{"formula": "ordered Sr0.5Ca0.5Rh2", "sg": "F-43m", "xc": "isotropic Eliashberg theory in r2SCAN", "superconducting Tc within the isotropic approximation to Eliashberg theory [K]": 17.6}
{"formula": "Hf3NbC4", "sg": "Pm-3m", "xc": "isotropic Eliashberg theory in PBEsol", "superconducting Tc within the isotropic approximation to Eliashberg theory [K]": 0.5}
{"formula": "LiSn3Se4", "sg": "Pm-3m", "xc": "isotropic Eliashberg theory in PBEsol", "superconducting Tc within the isotropic approximation to Eliashberg theory [K]": 4.0}
{"formula": "α-molybdenum monoboride", "xc": "isotropic Eliashberg theory in PBEsol", "superconducting Tc within the isotropic approximation to Eliashberg theory [K]": 0.5}
{"formula": "Th2CH3", "sg": "P-3m1", "xc": "isotropic Eliashberg theory in PBEsol", "superconducting Tc within the isotropic approximation to Eliashberg theory [K]": 4.6}
{"formula": "Li2MgB2", "sg": "P-6m2", "xc": "isotropic Eliashberg theory in r2SCAN", "superconducting Tc within the isotropic approximation to Eliashberg theory [K]": 1.7}
{"formula": "Zr5Os", "sg": "C2/m", "xc": "isotropic Eliashberg theory in PBEsol", "superconducting Tc within the isotropic approximation to Eliashberg theory [K]": 7.0}
{"formula": "SbPo", "sg": "Fm-3m", "xc": "isotropic Eliashberg theory in PBEsol", "superconducting Tc within the isotropic approximation to Eliashberg theory [K]": 3.0}
{"formula": "ScNi2In", "sg": "Fm-3m", "xc": "isotropic Eliashberg theory in PBEsol", "superconducting Tc within the isotropic approximation to Eliashberg theory [K]": 0.0}
{"formula": "Ba2BeSi3", "sg": "Imm2", "xc": "isotropic Eliashberg theory in PBEsol", "superconducting Tc within the isotropic approximation to Eliashberg theory [K]": 0.5}
{"formula": "LiSn3", "sg": "Pm-3m", "xc": "isotropic Eliashberg theory in PBEsol", "superconducting Tc within the isotropic approximation to Eliashberg theory [K]": 5.8}
{"formula": "lanthanum monochloride (LaCl)", "sg": "P63/mmc", "xc": "isotropic Eliashberg theory in PBEsol", "superconducting Tc within the isotropic approximation to Eliashberg theory [K]": 0.0}
{"formula": "LiMg4Sn2B6", "sg": "P-3m1", "xc": "isotropic Eliashberg theory in r2SCAN", "superconducting Tc within the isotropic approximation to Eliashberg theory [K]": 6.7}
{"formula": "La2IrIn8", "sg": "P4/mmm", "xc": "isotropic Eliashberg theory in PBEsol", "superconducting Tc within the isotropic approximation to Eliashberg theory [K]": 0.0}
{"formula": "Sc2IrAu", "sg": "Fm-3m", "xc": "isotropic Eliashberg theory in PBEsol", "superconducting Tc within the isotropic approximation to Eliashberg theory [K]": 0.2}
{"formula": "LiAg2Ge", "sg": "Fm-3m", "xc": "isotropic Eliashberg theory in PBEsol", "superconducting Tc within the isotropic approximation to Eliashberg theory [K]": 0.3}
{"formula": "LiCaCeIr3", "sg": "R3m", "xc": "isotropic Eliashberg theory in PBEsol", "superconducting Tc within the isotropic approximation to Eliashberg theory [K]": 1.5}
{"formula": "Mo3Re", "sg": "R-3m", "experimental value": "Mo3Re (phase not stated): superconducting temperature 10 K", "xc": "isotropic Eliashberg theory in PBEsol", "superconducting Tc within the isotropic approximation to Eliashberg theory [K]": 12.5}
{"formula": "BaCuAg", "sg": "P-6m2", "xc": "isotropic Eliashberg theory in PBEsol", "superconducting Tc within the isotropic approximation to Eliashberg theory [K]": 0.0}
{"formula": "Nb2GeH2", "sg": "I4/mmm", "xc": "isotropic Eliashberg theory in PBEsol", "superconducting Tc within the isotropic approximation to Eliashberg theory [K]": 4.6}
{"formula": "PdBeAs", "sg": "F-43m", "xc": "isotropic Eliashberg theory in PBEsol", "superconducting Tc within the isotropic approximation to Eliashberg theory [K]": 7.0}
{"formula": "ordered Ba0.5Sr0.5Ga", "sg": "Amm2", "xc": "isotropic Eliashberg theory in PBEsol", "superconducting Tc within the isotropic approximation to Eliashberg theory [K]": 5.7}
{"formula": "Ti3Cd2", "sg": "I4/mmm", "xc": "isotropic Eliashberg theory in PBEsol", "superconducting Tc within the isotropic approximation to Eliashberg theory [K]": 0.1}
{"formula": "rock-salt ZrN", "sg": "Fm-3m", "experimental value": "superconducting temperature 9.8 K (B1 (NaCl), maximum reported, may be off-stoichiometric)", "xc": "isotropic Eliashberg theory in PBEsol", "superconducting Tc within the isotropic approximation to Eliashberg theory [K]": 8.4}